Simulation summary

r²SCAN, of the electrons alone gives BaAg2S2 in P-3m1, #164 a real part of the refractive index of 2.534 and a birefringence of 0.025.

DFT-r2SCAN gives SrAg2 in Imma, #74 a net spin moment of 0.00 Bohr magnetons per atom.